First-principles data

* cubic scandium oxide (Ia-3, cubic), nitrogen–vacancy complex (N<sub>O</sub>–v<sub>O</sub>), charge state +1, C1 symmetry: RPBE at r2SCAN's lattice bond length N-Sc (the shortest at the defect) 1.989 Å